W2CoPt [I4/mmm], neutral Co vacancy, 36-atom cell by DFT-r2SCAN => D(E) averaged from about 0.4 eV below to about 0.4 eV above EF 0.645 states/eV per atom
Hf4Zr4C7N [#8], neutral vacant C site (VC) (site 3 of 7), 48-atom cell by DFT-r2SCAN => D(E) averaged from about 0.4 eV below to about 0.4 eV above EF 0.184 states/eV per atom
1T-TiSe2, Ca atom occupying a Ti lattice site (CaTi), 1 in 9 by r2SCAN+rVV10 (remark: doubtful: the average over energy may be far from the value at the Fermi level itself, and can even change the other way) => D(E) averaged from about 0.4 eV below to about 0.4 eV above EF 0.267 states/eV per atom
α-WP2, Sc atom occupying a W lattice site (ScW), 8.33% Sc by MN15-L (remark: doubtful: the average over energy may be far from the value at the Fermi level itself, and can even change the other way) => D(E) averaged from about 0.4 eV below to about 0.4 eV above EF 0.294 states/eV per atom
Mg2TiSn [#123] by GAM => D(E) averaged from about 0.4 eV below to about 0.4 eV above EF 0.682 states/eV per atom
Ag4Cu3 [R-3m], neutral Ag vacancy (next to 9 Ag and 3 Cu), 28-atom cell by DFT-r2SCAN => D(E) averaged from about 0.4 eV below to about 0.4 eV above EF 0.274 states/eV per atom
La2Cu3Ga6 [#157] by DFT-r2SCAN => D(E) averaged from about 0.4 eV below to about 0.4 eV above EF 0.488 states/eV per atom
BaZnGa [#62] by DFT-HSE06 => D(E) averaged from about 0.4 eV below to about 0.4 eV above EF 0.592 states/eV per atom